{"compound": "low-density non-crystalline InGaZnO4 (mass density 5.53 g/cm³)", "system": "In atom (neighbours O at 2.03, 2.05, 2.22, 2.26, 2.27 and 2.60 Å; nearest metal Zn at 3.13 Å; 4.59 Å from the defect) at an O vacancy holding one H (charge 0; as H on metal; the missing O was bonded to 2 In and 1 Ga; nearest metals In at 1.7 Å, In at 2.1 Å, Ga at 2.9 Å, Zn at 3.0 Å and Ga at 3.1 Å)", "method": "LAK on r²SCAN geometries", "remark": "a learned potential made the glass; it may ionize in a larger cell; this form is never the stable one in HSE06", "s-channel spin population in the atom's projector augmented-wave sphere [electrons]": 0.002, "on-site p spin magnetisation within the PAW radius [electrons]": 0.000, "d-projected spin population within the atomic PAW sphere [electrons]": 0.000}
{"compound": "amorphous GaZnO_x (Ga/Zn = 2/1)", "system": "Ga atom (neighbours O at 1.81, 1.87 and 1.91 Å; nearest metal Zn at 3.00 Å; 1.74 Å from the defect) with the most spin in its sphere at an O vacancy (charge +1; the missing O was bonded to 2 Ga and 1 Zn; nearest metals Ga at 1.7 Å, Ga at 1.8 Å, Zn at 2.1 Å, Zn at 3.1 Å and Ga at 3.3 Å)", "method": "r²SCAN", "remark": "a learned potential made the glass; this form is never the stable one in HSE06", "s-channel spin population in the atom's projector augmented-wave sphere [electrons]": 0.085, "on-site p spin magnetisation within the PAW radius [electrons]": 0.085, "d-projected spin population within the atomic PAW sphere [electrons]": 0.010}